Computed values

We ran DFT-HSE06 on Ag₃Pd₃InSb (space group Imm2) (ε_biax = +2.4% in the (010) plane, all other strains zero) and found that its density of states within about 0.2 eV of the Fermi level is 0.299 states/eV per atom, its energy relative to the unstrained cell is 13.03 meV/atom and its mean in-plane stress, positive in tension is 4.638 GPa.

When germanium selenide (space group P6₃/mmc) (at a pressure of 1 GPa) is calculated with MS2, the density of states within about 0.2 eV of the Fermi level is 0.145 states/eV per atom.

When FeRhPd₂ (space group P4/mmm) is calculated with TPSS, the density of states within about 0.2 eV of the Fermi level is 0.828 states/eV per atom, the mean Fermi velocity is 3.627 10⁵ m/s, the spin polarisation near the Fermi level is -6.05 % and the largest spin moment on one atom is 3.211 μB.

When TaPtS₂Se₂ (space group P2/m) (at a pressure of 2 GPa) is calculated with rev-vdW-DF2, the density of states within about 0.2 eV of the Fermi level is 0.561 states/eV per atom.

When CuCo2Sn2 (space group Pmma) (+1.6% biaxial strain in the (100) plane) is calculated with DFT-PBEsol, the density of states within about 0.2 eV of the Fermi level is 0.693 states/eV per atom, the spin polarisation near the Fermi level is -19.81 %, the largest spin moment on one atom is 0.378 μB, the energy relative to the unstrained cell is 6.539 meV/atom and the mean in-plane stress, positive in tension is 4.533 GPa.

When Cu₆Si (space group R-3m) is calculated with DFT-PBEsol, the density of states within about 0.2 eV of the Fermi level is 0.285 states/eV per atom.

We ran DFT-HSE06 on LaLuCu2O5 (space group Cm) (+3.6% uniaxial strain along [010]) and found that its density of states within about 0.2 eV of the Fermi level is 0.141 states/eV per atom.

We ran WC on neptunium (space group P4/nmm) ((001)-plane biaxial strain: +3.6%) and found that its density of states within about 0.2 eV of the Fermi level is 2.822 states/eV per atom and its mean Fermi velocity is 1.692 10⁵ m/s.